Simulation summary

crystal  symmetry  system  method  remark  result
CsCl-type AuMg  -  monocrystalline, zero surface specularity, mean over crystallographic orientations  r²SCAN with spin–orbit coupling + a Boltzmann size-effect model  not checked against measurements; its bulk resistivity comes from a calculation that missed its lab check  thin-film resistivity at 295 K (5 nm thick) 15.7 μΩ cm; thin-film resistivity at 295 K (10 nm thick) 11.5 μΩ cm; thin-film resistivity at 295 K (20 nm thick) 9.21 μΩ cm; thin-film resistivity at 295 K (50 nm thick) 7.85 μΩ cm
Pd₂MgCa₂  Immm  single-crystalline, (011) top surface, I ∥ [100], specularity parameter p = 0 at all surfaces  r²SCAN + a Boltzmann size-effect model  not checked against measurements; its bulk resistivity comes from a calculation that missed its lab check  thin-film resistivity at 295 K (5 nm thick) 16.0 μΩ cm; thin-film resistivity at 295 K (10 nm thick) 11.2 μΩ cm; thin-film resistivity at 295 K (20 nm thick) 8.61 μΩ cm
tetragonal Mo₅Si₃  I4/mcm  single-crystalline, (110) top surface, I ∥ [001], specularity parameter p = 0 at all surfaces  r²SCAN + a Boltzmann size-effect model  not checked against measurements; its bulk resistivity comes from a calculation that missed its lab check  thin-film resistivity at 295 K (5 nm thick) 64.7 μΩ cm; thin-film resistivity at 295 K (10 nm thick) 56.1 μΩ cm; thin-film resistivity at 295 K (20 nm thick) 51.9 μΩ cm
Pt2CdZn  P4/mmm  (110) top surface, current in that plane and perpendicular to [1-10], single crystal with fully diffuse surfaces  r²SCAN + a Boltzmann size-effect model  not checked against measurements; its bulk resistivity comes from a calculation that missed its lab check  thin-film resistivity at 295 K (5 nm thick) 8.25 μΩ cm; thin-film resistivity at 295 K (10 nm thick) 5.99 μΩ cm; thin-film resistivity at 295 K (20 nm thick) 4.58 μΩ cm
AgCa  Cmcm  monocrystalline with (111) top facet, current flow in the plane of that facet and normal to [11̄0], zero surface specularity  r²SCAN + a Boltzmann size-effect model  not checked against measurements; its bulk resistivity comes from a calculation that missed its lab check  thin-film resistivity at 295 K (5 nm thick) 28.0 μΩ cm; thin-film resistivity at 295 K (10 nm thick) 19.6 μΩ cm; thin-film resistivity at 295 K (20 nm thick) 15.0 μΩ cm
LiPd  P-6m2  (10-11) top surface, current along [-12-10], single crystal with fully diffuse surfaces  r²SCAN + a Boltzmann size-effect model  not checked against measurements; its bulk resistivity comes from a calculation that missed its lab check  thin-film resistivity at 295 K (5 nm thick) 6.99 μΩ cm; thin-film resistivity at 295 K (10 nm thick) 4.98 μΩ cm; thin-film resistivity at 295 K (20 nm thick) 3.81 μΩ cm
Ni₄YSi  Cmmm  upper face (010), I parallel to the (010) plane and ⊥ [001], single grain, diffuse surfaces (p = 0), lattice parameters with a less than b  r²SCAN + a Boltzmann size-effect model  not checked against measurements; its bulk resistivity comes from a calculation that missed its lab check  thin-film resistivity at 295 K (5 nm thick) 37.6 μΩ cm; thin-film resistivity at 295 K (10 nm thick) 28.7 μΩ cm; thin-film resistivity at 295 K (20 nm thick) 23.9 μΩ cm
Heusler AlTiCu₂  -  single-crystalline, (001) top surface, I ∥ [110], specularity parameter p = 0 at all surfaces  r²SCAN + a Boltzmann size-effect model  not checked against measurements; its bulk resistivity comes from a calculation that missed its lab check  thin-film resistivity at 295 K (5 nm thick) 23.6 μΩ cm; thin-film resistivity at 295 K (10 nm thick) 19.7 μΩ cm; thin-film resistivity at 295 K (20 nm thick) 17.6 μΩ cm
Heusler LiAg2In  Fm-3m  (110) top surface, current in that plane and perpendicular to [1-10], single crystal with fully diffuse surfaces  r²SCAN + a Boltzmann size-effect model  not checked against measurements; its bulk resistivity comes from a calculation that missed its lab check  thin-film resistivity at 295 K (5 nm thick) 14.7 μΩ cm; thin-film resistivity at 295 K (10 nm thick) 11.4 μΩ cm; thin-film resistivity at 295 K (20 nm thick) 9.49 μΩ cm
cubic Sn₃Y  -  monocrystalline with (111) top facet, current flow in the plane of that facet and normal to [101̄], zero surface specularity  r²SCAN + a Boltzmann size-effect model  not checked against measurements; its bulk resistivity comes from a calculation that missed its lab check; the phonons aren't converged  thin-film resistivity at 295 K (5 nm thick) 35.8 μΩ cm; thin-film resistivity at 295 K (10 nm thick) 31.8 μΩ cm; thin-film resistivity at 295 K (20 nm thick) 29.8 μΩ cm
AlB2-type ScB₂  -  monocrystalline, zero surface specularity, mean over crystallographic orientations  PBEsol + a Boltzmann size-effect model  not checked against measurements; its bulk resistivity comes from a calculation that missed its lab check  thin-film resistivity at 295 K (5 nm thick) 16.4 μΩ cm; thin-film resistivity at 295 K (10 nm thick) 12.1 μΩ cm; thin-film resistivity at 295 K (20 nm thick) 9.74 μΩ cm; thin-film resistivity at 295 K (50 nm thick) 8.29 μΩ cm
CsCl-type ZnAg  -  monocrystalline, zero surface specularity, mean over crystallographic orientations  r²SCAN + a Boltzmann size-effect model  not checked against measurements; its bulk resistivity comes from a calculation that missed its lab check  thin-film resistivity at 295 K (5 nm thick) 12.9 μΩ cm; thin-film resistivity at 295 K (10 nm thick) 9.27 μΩ cm; thin-film resistivity at 295 K (20 nm thick) 7.29 μΩ cm; thin-film resistivity at 295 K (50 nm thick) 6.08 μΩ cm
Li2PtIn  F-43m  (001) top surface, current in that plane and perpendicular to [110], single crystal with fully diffuse surfaces  r²SCAN + a Boltzmann size-effect model  not checked against measurements; its bulk resistivity comes from a calculation that missed its lab check  thin-film resistivity at 295 K (5 nm thick) 19.6 μΩ cm; thin-film resistivity at 295 K (10 nm thick) 14.4 μΩ cm; thin-film resistivity at 295 K (20 nm thick) 11.5 μΩ cm
B11 CuTi  -  monocrystalline with (101) top facet, current flow in the plane of that facet and normal to [010], zero surface specularity  r²SCAN + a Boltzmann size-effect model  not checked against measurements; its bulk resistivity comes from a calculation that missed its lab check  thin-film resistivity at 295 K (5 nm thick) 39.9 μΩ cm; thin-film resistivity at 295 K (10 nm thick) 31.6 μΩ cm; thin-film resistivity at 295 K (20 nm thick) 27.6 μΩ cm
D022 Al3Ti  I4/mmm  (001) top surface, current along [100], single crystal with fully diffuse surfaces, D022 structure  r²SCAN + a Boltzmann size-effect model  not checked against measurements; its bulk resistivity comes from a calculation that missed its lab check  thin-film resistivity at 295 K (5 nm thick) 19.8 μΩ cm; thin-film resistivity at 295 K (10 nm thick) 14.8 μΩ cm; thin-film resistivity at 295 K (20 nm thick) 11.9 μΩ cm
Al₃Zr₄  P6/mmm  monocrystalline with (101̄0) top facet, current flow in the plane of that facet and normal to [0001], zero surface specularity  r²SCAN + a Boltzmann size-effect model  not checked against measurements; its bulk resistivity comes from a calculation that missed its lab check  thin-film resistivity at 295 K (5 nm thick) 54.3 μΩ cm; thin-film resistivity at 295 K (10 nm thick) 42.2 μΩ cm; thin-film resistivity at 295 K (20 nm thick) 35.7 μΩ cm
D022 TaNi3  I4/mmm  (100) top surface, current along [010], single crystal with fully diffuse surfaces  r²SCAN + a Boltzmann size-effect model  not checked against measurements; its bulk resistivity comes from a calculation that missed its lab check  thin-film resistivity at 295 K (5 nm thick) 15.2 μΩ cm; thin-film resistivity at 295 K (10 nm thick) 12.3 μΩ cm; thin-film resistivity at 295 K (20 nm thick) 10.6 μΩ cm
Ag₂LiGe  Fm3̄m  monocrystalline with (111) top facet, current flow in the plane of that facet and normal to [101̄], zero surface specularity  r²SCAN + a Boltzmann size-effect model  not checked against measurements; its bulk resistivity comes from a calculation that missed its lab check; the phonons aren't converged  thin-film resistivity at 295 K (5 nm thick) 25.1 μΩ cm; thin-film resistivity at 295 K (10 nm thick) 19.0 μΩ cm; thin-film resistivity at 295 K (20 nm thick) 16.0 μΩ cm
Pd₅MgP  P4/mmm  monocrystalline with (001) top facet, current flow in the plane of that facet and normal to [100], zero surface specularity  r²SCAN + a Boltzmann size-effect model  not checked against measurements; its bulk resistivity comes from a calculation that missed its lab check  thin-film resistivity at 295 K (5 nm thick) 23.8 μΩ cm; thin-film resistivity at 295 K (10 nm thick) 18.8 μΩ cm; thin-film resistivity at 295 K (20 nm thick) 15.8 μΩ cm
beta-MoB  -  monocrystalline with (011) top facet, current flow in the plane of that facet and normal to [100], zero surface specularity  r²SCAN + a Boltzmann size-effect model  not checked against measurements; its bulk resistivity comes from a calculation that missed its lab check  thin-film resistivity at 295 K (5 nm thick) 20.2 μΩ cm; thin-film resistivity at 295 K (10 nm thick) 16.2 μΩ cm; thin-film resistivity at 295 K (20 nm thick) 14.1 μΩ cm
Al8Mo3  C2/m  averaged over orientations, single crystal with fully diffuse surfaces  PBEsol + a Boltzmann size-effect model  not checked against measurements; its bulk resistivity comes from a calculation that missed its lab check; it has a gap in HSE06, so may be no metal  thin-film resistivity at 295 K (5 nm thick) 656 μΩ cm; thin-film resistivity at 295 K (10 nm thick) 467 μΩ cm; thin-film resistivity at 295 K (20 nm thick) 356 μΩ cm; thin-film resistivity at 295 K (50 nm thick) 280 μΩ cm
A15 Mo3Sn  Pm-3n  (001) top surface, current along [100], single crystal with fully diffuse surfaces  r²SCAN + a Boltzmann size-effect model  not checked against measurements; its bulk resistivity comes from a calculation that missed its lab check  thin-film resistivity at 295 K (5 nm thick) 27.7 μΩ cm; thin-film resistivity at 295 K (10 nm thick) 22.5 μΩ cm; thin-film resistivity at 295 K (20 nm thick) 19.9 μΩ cm
hcp Ca  P6₃/mmc  single-crystalline, (101̄1) top surface, I ∥ [1̄21̄0], specularity parameter p = 0 at all surfaces  r²SCAN + a Boltzmann size-effect model  -  thin-film resistivity at 295 K (5 nm thick) 27.3 μΩ cm; thin-film resistivity at 295 K (10 nm thick) 18.7 μΩ cm; thin-film resistivity at 295 K (20 nm thick) 13.8 μΩ cm
Ta2Be  I4/mcm  averaged over orientations, single crystal with fully diffuse surfaces  r²SCAN + a Boltzmann size-effect model  not checked against measurements; its bulk resistivity comes from a calculation that missed its lab check  thin-film resistivity at 295 K (5 nm thick) 44.1 μΩ cm; thin-film resistivity at 295 K (10 nm thick) 37.6 μΩ cm; thin-film resistivity at 295 K (20 nm thick) 34.4 μΩ cm; thin-film resistivity at 295 K (50 nm thick) 32.7 μΩ cm
hcp Zn  P6₃/mmc  monocrystalline with (101̄1) top facet, current flow in the plane of that facet and normal to [1̄21̄0], zero surface specularity  r²SCAN + a Boltzmann size-effect model  -  thin-film resistivity at 295 K (5 nm thick) 16.3 μΩ cm; thin-film resistivity at 295 K (10 nm thick) 12.0 μΩ cm; thin-film resistivity at 295 K (20 nm thick) 9.67 μΩ cm
Pt5AgSi  P4/mmm  (110) top surface, current in that plane and perpendicular to [1-10], single crystal with fully diffuse surfaces  r²SCAN + a Boltzmann size-effect model  not checked against measurements; its bulk resistivity comes from a calculation that missed its lab check  thin-film resistivity at 295 K (5 nm thick) 23.9 μΩ cm; thin-film resistivity at 295 K (10 nm thick) 19.4 μΩ cm; thin-film resistivity at 295 K (20 nm thick) 17.2 μΩ cm
CaF2-type CoSi₂  -  monocrystalline, zero surface specularity, mean over crystallographic orientations  RPBE + a Boltzmann size-effect model  not checked against measurements; its bulk resistivity comes from a calculation that missed its lab check  thin-film resistivity at 295 K (5 nm thick) 19.5 μΩ cm; thin-film resistivity at 295 K (10 nm thick) 15.0 μΩ cm; thin-film resistivity at 295 K (20 nm thick) 12.7 μΩ cm; thin-film resistivity at 295 K (50 nm thick) 11.3 μΩ cm
φ-In₂Ag  I4/mcm  single-crystalline, (100) top surface, I ∥ [001], specularity parameter p = 0 at all surfaces  r²SCAN + a Boltzmann size-effect model  not checked against measurements; its bulk resistivity comes from a calculation that missed its lab check  thin-film resistivity at 295 K (5 nm thick) 22.8 μΩ cm; thin-film resistivity at 295 K (10 nm thick) 18.4 μΩ cm; thin-film resistivity at 295 K (20 nm thick) 15.9 μΩ cm
Os₂LaSi₂  I4/mmm  single-crystalline, (111) top surface, I ∥ [11̄0], specularity parameter p = 0 at all surfaces  r²SCAN + a Boltzmann size-effect model  not checked against measurements; its bulk resistivity comes from a calculation that missed its lab check  thin-film resistivity at 295 K (5 nm thick) 43.6 μΩ cm; thin-film resistivity at 295 K (10 nm thick) 35.5 μΩ cm; thin-film resistivity at 295 K (20 nm thick) 31.1 μΩ cm
C40 NbSi₂  P6₂22  single-crystalline, (101̄1) top surface, I ∥ [1̄21̄0], specularity parameter p = 0 at all surfaces  r²SCAN + a Boltzmann size-effect model  not checked against measurements; its bulk resistivity comes from a calculation that missed its lab check  thin-film resistivity at 295 K (5 nm thick) 57.4 μΩ cm; thin-film resistivity at 295 K (10 nm thick) 48.7 μΩ cm; thin-film resistivity at 295 K (20 nm thick) 44.1 μΩ cm
Al₂Mg  I4₁/amd  monocrystalline with (101) top facet, current flow in the plane of that facet and normal to [010], zero surface specularity  r²SCAN + a Boltzmann size-effect model  not checked against measurements; its bulk resistivity comes from a calculation that missed its lab check  thin-film resistivity at 295 K (5 nm thick) 14.0 μΩ cm; thin-film resistivity at 295 K (10 nm thick) 10.4 μΩ cm; thin-film resistivity at 295 K (20 nm thick) 8.38 μΩ cm
CuBe  Pm-3m  (001) top surface, current in that plane and perpendicular to [100], single crystal with fully diffuse surfaces  r²SCAN + a Boltzmann size-effect model  not checked against measurements; its bulk resistivity comes from a calculation that missed its lab check  thin-film resistivity at 295 K (5 nm thick) 8.89 μΩ cm; thin-film resistivity at 295 K (10 nm thick) 6.54 μΩ cm; thin-film resistivity at 295 K (20 nm thick) 5.22 μΩ cm